DFT results

Formula  Case  Functional  Remark  Segregation energy from a substitutional site in bulk Ag (negative if bound) [eV]
Ni at the fcc Ag Σ5 (310)[001] symmetric tilt GB  solute swapped for an Ag atom 3.1 Å from the plane of the boundary, one per 1.07 nm² of boundary area  r2SCAN  this method missed its lab check  0.03